Computed values

TiCuGa (P-62m); OFR2; density of states within about 0.4 eV of the Fermi level: 0.603 states/eV per atom
CoAuSn4 (P4/mmm); GGA-PBEsol; volume: 21.8 Å³/atom
Sc3ZrSn2N2 (P3m1), neutral missing nitrogen atom (VN) (next to 3 Sc and 3 Zr), 32-atom cell, chemical potentials of the pure elements; GGA-PBEsol; defect formation energy: 4.69 eV
CaNi2Cu4 (I4/mmm), iron replacing nickel (FeNi), substituted fraction x = 1/8; r²SCAN; substitution energy: 0.21 eV
ZrPdIn2, (001)-oriented slab, ~10 Å thick, indexed on the ordered crystal's axes; GGA-PBEsol; lattice constant a: 4.401 Å; lattice constant b: 10.38 Å; mean distance to the nearest neighbour: 2.763 Å; height between the outermost atoms: 9.737 Å
CuIn (P63/mmc), tin replacing indium (SnIn), substituted fraction x = 1/12; HSE12s (remark: doubtful); density of states within about 0.4 eV of the Fermi level: 0.335 states/eV per atom
Mg2Pb5S7 (C2/m), antimony replacing sulfur (SbS) (site 1 of 4), substituted fraction x = 1/21; r²SCAN; lattice constant a: 7.097 Å; lattice constant b: 4.053 Å; lattice constant c: 23.88 Å; mean distance from the doped site to its 6 nearest neighbours: 3.024 Å; change in volume per atom: 1.790 %
CsK3Au2Sb2 (Pm), neutral Au-on-Cs antisite, 32-atom cell, from the pure elements; r²SCAN; defect formation energy: 1.10 eV